* CuTlSe$_{2}$ (#122), (110)-oriented surface, thickness t = 6.2 Å: PBEsol ionization energy 4.99 eV
* ZnSnAsP (Cc), (010) surface, 4.1 Å film: WC ionization energy 5.20 eV
* TiGeO$_{4}$ (#65), (010)-oriented surface, thickness t = 9.6 Å: PBE ionization energy 7.43 eV
* MgBrI (#156), free-standing 2D crystal, thickness of 2 layers: HSE06@PBE (remark: doubtful) ionization energy 6.78 eV